B3LYP-D4/C-PCM with no outer waters run on aqueous [Au(NH3)4]³⁺ ion, SP-4 geometry, singlet spin state finished: bond length from Au to ammonia = 2.055 Å